Simulation summary

La–Hf–O–N glass (21.7 at.% La, 18.5 at.% Hf, 40 at.% O and 19.7 at.% N)
functional: r2SCAN with HSE06's shift
remark: a learned potential made the glass
calculated Tauc optical gap: 3.283 eV
n(633 nm): 2.280

SiO2 glass, Au(i), mean over sites
functional: HSE06
remark: this method missed its lab check; a learned potential made the glass; HSE06 spreads holes too much in silica
vertical defect level above E_v, charge state +2 to +1: 1.40 eV
vertical defect level below E_c, charge state +2 to +1: 6.09 eV
vertical defect level above E_v, charge state +1 to 0: 6.12 eV
vertical defect level below E_c, charge state +1 to 0: 1.37 eV
vertical defect level above E_v, charge state 0 to +1: 1.96 eV
vertical defect level below E_c, charge state 0 to +1: 5.53 eV

amorphous Hf46Si36Zr18 oxide
functional: r2SCAN+rVV10
remark: a learned potential made the glass
harmonic phonon specific heat at 500 K: 0.454 J g⁻¹ K⁻¹
harmonic phonon specific heat at 600 K: 0.474 J g⁻¹ K⁻¹

Al21.8Ca14.6Si5.4O58.2 glass
functional: r2SCAN with HSE06's shift
remark: a learned potential made the glass
calculated Tauc optical gap: 5.635 eV
n(633 nm): 1.669

Si25.4Mg11.9O62.7 glass
functional: r2SCAN+rVV10
remark: a learned potential made the glass
Cahill minimum lattice thermal conductivity at 300 K: 1.1 W/(m·K)
high-temperature minimum thermal conductivity (Cahill model): 1.3 W/(m·K)
longitudinal elastic wave speed: 5.88 km/s
shear wave velocity: 3.48 km/s

Al20Y20O60 glass
functional: r2SCAN+rVV10
remark: a learned potential made the glass
harmonic phonon specific heat at 100 K: 0.206 J g⁻¹ K⁻¹
harmonic phonon specific heat at 150 K: 0.326 J g⁻¹ K⁻¹
harmonic phonon specific heat at 200 K: 0.421 J g⁻¹ K⁻¹
harmonic phonon specific heat at 250 K: 0.495 J g⁻¹ K⁻¹
harmonic phonon specific heat at 300 K: 0.550 J g⁻¹ K⁻¹
harmonic phonon specific heat at 400 K: 0.622 J g⁻¹ K⁻¹

Zn30.9Al15.2O53.8 glass
functional: r2SCAN+rVV10
remark: a learned potential made the glass; this method failed its lab check; its conductivities tend to be low
Allen-Feldman thermal conductivity at 100 K: 0.439 W/(m·K)
Allen-Feldman thermal conductivity at 150 K: 0.571 W/(m·K)
Allen-Feldman thermal conductivity at 200 K: 0.661 W/(m·K)
Allen-Feldman thermal conductivity at 250 K: 0.724 W/(m·K)
Allen-Feldman thermal conductivity at 400 K: 0.826 W/(m·K)
Allen-Feldman thermal conductivity at 500 K: 0.858 W/(m·K)

Hf22.3Si9Zr2O66.7 glass
functional: r2SCAN+rVV10
remark: a learned potential made the glass; this method failed its lab check; its conductivities tend to be low
Allen-Feldman thermal conductivity at 600 K: 0.814 W/(m·K)